Simulation summary

compound & space group & theory & result \\
\hline
ThIr2Si2 & I4/mmm & r²SCAN & bulk modulus (K) 200 GPa; shear elastic modulus 123 GPa; Young modulus 306 GPa \\
O3-type NaTiS$_{2}$ & - & r²SCAN & ΔH$_{f}$ -1.60 eV/atom \\
CsBaCl$_{3}$ & No. 62 & HSE & computed direct gap E$_{g}$^dir 6.51 eV \\
Cs$_{2}$PtP$_{2}$ & No. 63 & r²SCAN+rVV10 & computed direct gap E$_{g}$^dir 1.05 eV \\
K2MnCl5 & P4/mmm & r²SCANh & computed direct gap E$_{g}$^dir 1.94 eV; theoretical density 2.23 g/cc \\
AcNbO4 & I41/a & HSE & computed energy band gap 6.04 eV \\
EuAl(BO$_{3}$)$_{2}$ & No. 148 & PBEsol with Hubbard-I f levels & computed band gap in the Hubbard-I approximation (zero or set by a 4f level) 2.9 eV \\
CaNb2N4 & P2/c & r²SCAN+rVV10 & ΔH$_{f}$ -1.26 eV/atom \\
Li$_{2}$IrO$_{4}$ & No. 13 & r²SCAN & E$_{compound}$ − E$_{competing}$ phases 23 meV per atom \\
KAl$_{2}$Ge$_{2}$ & No. 139 & r²SCAN & computed energy band gap 0.00 eV \\
W$_{2}$Cl$_{7}$ & No. 131 & r²SCAN+U+rVV10 & theoretical density 4.17 g/cc; E$_{compound}$ − E$_{competing}$ phases 82 meV per atom \\
inverse trirutile Cr$_{2}$MoO$_{6}$ & - & r²SCAN+rVV10 & V/N 10.2 Å^3/atom \\